First-principles data

The band of the Hf-Cl stretch of Cl bonded to Hf (one mode per cell) at the reacting site after the step O-H* + (O)2HfCl2* → (O)3HfCl* + HCl (earlier: HfCl4 binds at O-H and loses Cl as HCl, then the grafted group loses Cl as HCl to another O-H; one surface proton had also moved) on hydroxylated monoclinic HfO2(001), with 7.6 bridging OH per nm² (1.1 nm² cell) was studied in r2SCAN+rVV10 (remark: not checked against measurements; the product may have lower forms), where its infrared intensity (per cell, field normal to the surface) equals 23 km/mol.